Calculated properties

DD-RSH-CAM gives Pt on Al's site in wurtzite AlN (P63mc) a transition level ε(3+/2+) measured from the VBM of 0.29 eV, a transition level ε(3+/2+) measured down from the CBM of 6.18 eV, a transition level ε(2+/1+) measured from the VBM of 1.01 eV, a transition level ε(2+/1+) measured down from the CBM of 5.46 eV, a transition level ε(1+/0) measured from the VBM of 1.98 eV and a transition level ε(1+/0) measured down from the CBM of 4.49 eV.

r2SCAN with HSE06 band edges predicts that Nb_Hf in Hf2N2Se (P63/mmc, no. 194) has a transition level ε(1+/0) measured from the VBM of 1.46 eV and a transition level ε(1+/0) measured down from the CBM of 0.01 eV.